Formula	System	Theory	Remark	Intrinsic activation barrier (referenced to the adsorbed reactants) [eV]	Energy of the transition state with respect to the infinitely separated reactants [eV]	Reverse barrier height measured from the adsorbed product state [eV]
Ge(111), with one H on each top Ge atom	etch step (*Ge)2GeF2 + HF(g) + HF(g) → (*Ge)GeF3 + *GeH + HF(g) (HF breaking the Ge-Ge back bond, with a second HF as the proton's relay; once the site has reacted with 1 HF), 1.25 nm² cell	rev-vdW-DF2//r2SCAN+rVV10	r2SCAN+rVV10 missed its lab check on barriers; a lower path may exist	2.30	1.40	1.70